Computed values

formula  case  method  remark  result
V_P near the interface of HfO2 with the In-terminated (001) face of InP  2.0 Å into the InP from interface 2, the lower cation-terminated (001) face of InP against HfO2, at a site bonded to 4 In  r²SCAN  one site in one model; the defect moves or rebonds away from this site; includes a wider rearrangement of the stack; not converged with the cell's size; the same calculation in HSE06 missed its lab check  disproportionation energy U_eff for 2 D^q → D^(q+1) + D^(q−1), q = -2 -0.09 eV; disproportionation energy U_eff for 2 D^q → D^(q+1) + D^(q−1), q = -3 0.57 eV
amorphous In-Zn oxide (In:Zn = 2:1)  In atom (bonded to 5 O at 2.01 to 2.30 Å), defect-free, quenched sample 4  HSE06 on r2SCAN geometries  such values missed their lab check, which had only other elements; a learned potential made the glass  ¹¹⁵In quadrupolar coupling constant C_Q -325 MHz